Computed values

monoclinic Sr9FeO10 [#12] by r2SCAN+U → crystal density 4.93 g/cm3, energy above the convex hull of competing phases 49 meV per atom